Simulation summary

We ran DFT-PBEsol on Na substituting for In (6-fold site) in Pt2In3 in P-3m1 (1 in 18) and found that its density of states within about 0.4 eV of the Fermi level is 0.243 states/eV per atom.
We ran DFT-PBEsol on the (101) surface of La3W2N6 in I4/mmm (11.7 Å film) and found that its work function is 2.99 eV.
We ran DFT (r2SCAN) on the (001) surface of SrNi4P2 in P42/mnm (3.5 Å film) and found that its calculated band gap is 0.00 eV.
We ran DFT-PBEsol on Re substituting for W in CaWO4 in C2/c (1 in 4) and found that its substitution energy is 3.15 eV.
We ran OFR2 on Pt substituting for Ni in ScTiNi2 in P4/mmm (25% Pt) and found that its density of states within about 0.4 eV of the Fermi level is 0.872 states/eV per atom.
When LuBiO4 in C2/c is calculated with DFT-PBEsol (remark: without LO-TO splitting), the highest zone-center phonon frequency is 619 cm⁻¹.
When the (100) surface of NpAs2 in P4/nmm (9.8 Å film) is calculated with DFT (r2SCAN), the net magnetic moment is 1.01 μB per atom.
When the (11-20) surface of rhombohedral Co2Pd3Ni2 in R3m, #160 (5.2 Å slab) is calculated with DFT (r2SCAN), the work function is 4.50 eV.
When the (010) surface of monoclinic Hf5Zr2N2 in C2/m, #12 (8.8 Å slab) is calculated with MS-PBEl (remark: doubtful: it includes the strain energy of another functional's geometry), the surface energy is 1.62 J/m².
We ran DFT (r2SCAN) on the (100) surface of orthorhombic WCo3 in Pmmn, #59 (6.1 Å slab) and found that its work function is 4.92 eV.
When W substituting for Sn (site 1 of 2) in SnS2 in R-3m (1 in 12) is calculated with r2SCAN+rVV10 (remark: doubtful), the substitution energy is 0.49 eV.
We ran DFT-PBEsol on silver replacing zinc in monoclinic BaZnSn2 in C2/c, #15 (1/8 substitution) and found that its substitution energy is -0.11 eV.